Simulation summary

Within r²SCAN, rhombohedral Zr2ScC2O2 (R-3m) is found to have a volume of 12.3 Å³/atom. Within r²SCAN, trigonal Tl2Zr2Hf2C3 (P-3m1) is found to have an energy of formation of -0.75 eV/atom. monoclinic MoGd2O6 (C2/c) was studied in r2SCAN, with HSE06's ε∞, where its highest vibration at Γ, with the longitudinal shift equals 882 cm⁻¹. Within r²SCAN, tetragonal Be3ZnTe4 (I-42m) is found to have a volume of 24.0 Å³/atom.